Within r2SCAN meta-GGA, a neutral boron interstitial in Al$_5$SnSr$_5$ (space group P-6m2) (supercell size: 44 atoms) is found to have a displacement d$_{max}$ of the most displaced host atom of 0.781 angstrom.
A neutral O interstitial in MgScNi (space group P4/mmm) (24-atom cell) was studied in r2SCAN meta-GGA, where its displacement d$_{max}$ of the most displaced host atom equals 0.137 angstrom.
Within r2SCAN meta-GGA, a neutral oxygen interstitial in AlAu$_3$Ca$_2$Ga$_4$ (space group P-4m2) (supercell size: 30 atoms) is found to have a displacement d$_{max}$ of the most displaced host atom of 0.351 angstrom.
Within r2SCAN meta-GGA, a neutral carbon interstitial in Au$_2$Cu$_3$Zn$_3$ (space group Pmmm) (supercell size: 32 atoms) is found to have a displacement d$_{max}$ of the most displaced host atom of 0.121 angstrom.
Within DFT (PBEsol), neutral interstitial iridium in GeIrSr$_2$ (space group Amm2) (supercell size: 32 atoms) is found to have a displacement d$_{max}$ of the most displaced host atom of 0.595 angstrom.
Within r2SCAN meta-GGA, a neutral H interstitial in ZnNbF6 (space group P312) (24-atom cell) is found to have a displacement d$_{max}$ of the most displaced host atom of 0.733 angstrom.
A neutral P interstitial in HfZrAsP (space group R3m) (28-atom cell) was studied in r2SCAN meta-GGA, where its displacement d$_{max}$ of the most displaced host atom equals 0.323 angstrom.
A neutral helium interstitial in ordered IrGa$_{0.75}$Al$_{0.25}$ (space group P4/mmm) (supercell size: 32 atoms) was studied in r2SCAN meta-GGA, where its displacement d$_{max}$ of the most displaced host atom equals 0.767 angstrom.